{"formula": "Ni₂AuSn₄", "sg": "R3̄m", "case": "nickel-site silver, 1 in 8", "xc": "DFT (r2SCAN)", "energy of substitution [eV]": 1.15}
{"formula": "Ti₂NiAl₃", "sg": "P6₃/mmc", "case": "(101̄0) facet, 13.2 Å film", "xc": "HSE12s", "calculated electronic band gap [eV]": 0.00}
{"formula": "Mn₂ZnGa", "sg": "P4/mmm", "xc": "DFT (r2SCAN)", "average DOS within approximately ±0.4 eV of the Fermi level [states/eV per atom]": 0.552, "spin polarization around the Fermi energy [%]": -35.25, "maximum local spin moment [μ_B]": 3.356}
{"formula": "SnGe7", "sg": "P-4m2", "case": "neutral Sn vacancy, 32-atom cell", "xc": "DFT (r2SCAN)", "calculated gap between the highest occupied and lowest unoccupied levels [eV]": 0.000}
{"formula": "Au₂CuSn", "sg": "R3m", "xc": "hybrid DFT (HSE06)", "elastic stiffness c33 [GPa]": 131.0, "elastic stiffness c44 [GPa]": 5.13, "Voigt-Reuss-Hill Poisson ratio ν_VRH": 0.448}
{"formula": "MgIn₂ZnSn₂", "sg": "Ibam", "xc": "PET-MAD-S 1.6 (machine-learned potential)", "E_f [eV atom⁻¹]": 0.00}
{"formula": "Zr₃S₄Se₂", "sg": "P3̄m1", "case": "zirconium-site vanadium (next to 6 S), 8.33% V", "xc": "r2SCAN+D3(BJ)", "lattice parameter a [Å]": 3.682, "average distance from the dopant site to its 6 nearest neighbors [Å]": 2.449, "relative change in volume per atom [%]": -1.804}
{"formula": "orthorhombic LaGaO₃", "sg": "Pnma", "case": "lanthanum-site scandium, 1 in 8", "xc": "MACE-MPA-0+D3(BJ) (machine-learned potential)", "energy of substitution [eV]": 1.24}
{"formula": "Ba2CaUO6", "sg": "P21/c", "case": "neutral U vacancy, 40-atom cell, from the pure elements", "xc": "DFT (PBEsol)", "formation energy [eV]": 21.34}
{"formula": "ScAlGe", "sg": "Cmcm", "case": "(100) surface, 3.9 Å film", "xc": "DFT (r2SCAN)", "average DOS within approximately ±0.2 eV of the Fermi level [states/eV per atom]": 0.575}
{"formula": "PtPd12Bi3", "sg": "P4/mmm", "case": "neutral Pd vacancy (site 3 of 5), 32-atom cell, from the pure elements", "xc": "DFT (r2SCAN)", "formation energy [eV]": 0.62}
{"formula": "TiRhZn", "sg": "P3̄m1", "case": "(112̄0) facet, 6.5 Å film", "xc": "hybrid DFT (HSE06)", "average DOS within approximately ±0.2 eV of the Fermi level [states/eV per atom]": 0.507}
{"formula": "In3AlN3P", "sg": "P3m1", "xc": "DFT-LDA", "average DOS within approximately ±0.4 eV of the Fermi level [states/eV per atom]": 0.095}
{"formula": "CeRhIn₅", "sg": "P4/mmm", "case": "rhodium-site gold, 1 in 4", "xc": "hybrid DFT (HSE06)", "average DOS within approximately ±0.4 eV of the Fermi level [states/eV per atom]": 0.326, "spin polarization around the Fermi energy [%]": -1.80, "total spin moment m_s of the cell [μ_B]": 3.831, "maximum local spin moment [μ_B]": 0.979}
{"formula": "NaAcPo₂", "sg": "R3̄m", "case": "(112̄0) facet, 9.6 Å film", "xc": "HSE03", "calculated min. direct gap [eV]": 1.816}
{"formula": "FeIr₃", "sg": "Pm3̄m", "xc": "WC", "average DOS within approximately ±0.4 eV of the Fermi level [states/eV per atom]": 1.269, "spin polarization around the Fermi energy [%]": 19.51, "maximum local spin moment [μ_B]": 2.584}
{"formula": "Y₂Cr₂C₃", "sg": "C2/m", "case": "(010) facet, 8.4 Å film", "xc": "DFT (r2SCAN)", "average DOS within approximately ±0.2 eV of the Fermi level [states/eV per atom]": 0.556}
{"formula": "SrCd₂SbBi", "sg": "Cm", "xc": "DFT (r2SCAN)", "volume [Å³ per atom]": 31.7}
{"formula": "WAl5", "sg": "P6322", "case": "As substituting for Al (site 3 of 3), 10% As", "xc": "TASK", "average DOS within approximately ±0.4 eV of the Fermi level [states/eV per atom]": 0.252}
{"formula": "YFeCrSi₂", "sg": "I4̄m2", "case": "(100) facet, 7.7 Å film", "xc": "TASK", "remark": "doubtful", "workfunction [eV]": 3.90}
{"formula": "RbKNaSb", "sg": "P3̄m1", "case": "(101̄0) facet, 4.9 Å film", "xc": "MS1", "calculated electronic band gap [eV]": 0.47}
{"formula": "LaTeSe2O", "sg": "P4/nmm", "case": "(100) surface, 4.1 Å film", "xc": "DFT (PBEsol)", "calculated electronic band gap [eV]": 0.00}
{"formula": "UIr3", "sg": "Pm-3m", "lab value": "band gap 0 eV (AuCu3 type, a metal, no gap)", "xc": "LDA+SOC", "calculated electronic band gap [eV]": 0.00}
{"formula": "BaSrZn₂SiSn", "sg": "P3m1", "case": "(112̄0) facet, 4.4 Å film", "xc": "DFT (PBEsol)", "surface energy γ [J/m²]": 0.79}
{"formula": "Sr3Ca2Sb3", "sg": "P63/mcm", "case": "neutral Sr-on-Ca antisite, 32-atom cell", "xc": "DFT (PBEsol)", "average DOS within approximately ±0.4 eV of the Fermi level [states/eV per atom]": 0.347}
{"formula": "Hf₈CN₇", "sg": "P2/m", "case": "neutral missing nitrogen atom (site 4 of 5), 32-atom cell, from the pure elements", "xc": "DFT (PBEsol)", "formation energy [eV]": 3.48}
{"formula": "Ge₃Si", "sg": "P2₁/m", "xc": "vdW-DF-cx", "calculated gap between the highest occupied and lowest unoccupied levels [eV]": 0.000}
{"formula": "Sc₄Pd₂AgIn", "sg": "R3̄m", "case": "neutral scandium antisite on the indium site, 32-atom cell, from the pure elements", "xc": "r2SCAN+SOC", "remark": "doubtful: it includes the strain energy of another functional's geometry", "formation energy [eV]": 1.75}
{"formula": "Mo₂Re₂S₇Se", "sg": "Pm", "xc": "rVV10", "average DOS within approximately ±0.4 eV of the Fermi level [states/eV per atom]": 0.451}
{"formula": "AuNiBi", "sg": "F-43m", "case": "neutral Au-on-Bi antisite, 24-atom cell, from the pure elements", "xc": "PET-MAD-S 1.6 (machine-learned potential)", "formation energy [eV]": 0.88}
{"formula": "Pt₇Ag₅", "sg": "C2/m", "case": "neutral missing platinum atom (next to 6 Ag and 6 Pt), 36-atom cell, Ag-rich", "xc": "MS1", "remark": "doubtful: it includes the strain energy of another functional's geometry", "formation energy [eV]": 1.86}
{"formula": "Ba3SiO5", "sg": "I4/mcm", "xc": "DSH", "calculated largest E_g near the Fermi energy [eV]": 6.503, "calculated gap between the highest occupied and lowest unoccupied levels [eV]": 6.503}